Calculated properties

compound & symmetry & case & theory & remark & result \\
\hline
the reaction SiCl4* → SiCl3* + Cl* on Si-terminated C54-TiSi2(111) precovered with 5.9 I per nm² & - & 1.36 nm² cell & harmonic transition-state theory on optB88-vdW//rev-vdW-DF2 & the same calculation in rev-vdW-DF2 missed its lab check on clean surfaces' barriers; the layer has a lower arrangement that the search missed; the barrier may be too high, as the path starts above the reactants' lowest state; the layer rearranges into a higher form than its reference, and a lower one may exist; DFT didn't follow the whole path; may be too fast, as any rise to the separated fragments isn't counted & log10 of the rate constant of the forward reaction in s⁻¹ at 200 °C -7.5; log10 of the rate constant of the forward reaction in s⁻¹ at 300 °C -4.1; log10 of the rate constant of the forward reaction in s⁻¹ at 400 °C -1.6; log10 of the probability of reaction per impinging gas molecule at 300 °C, provided the layer does not block it -15.3 \\
wurtzite GaN & P63mc, No. 186 & gallium self-interstitial neighboring phosphorus replacing nitrogen, charge +1, C1 symmetry, local vibrational mode: the highest of 4 found about its light atoms, in a phonon gap & HSE06 at r²SCAN's lattice & its lab check passed, but had no case like this & harmonic wavenumber 478 cm⁻¹ \\